We ran PBE+D3 on BiAsF10 (P4/m) (remark: doubtful: it includes the strain energy of another functional's geometry) and found that its energy of mixing from BiF5 and AsF5 in the I4/m structure is 39.73 meV/atom.